DFT results

crystal, space group, functional, computed Eg [eV]
orthorhombic CuP4S3Br, No. 64, DFT-HSE06, 2.66